Computed values

Within DFT-HSE06, SrN3I (#11) is found to have a theoretical direct band gap of 4.114 eV.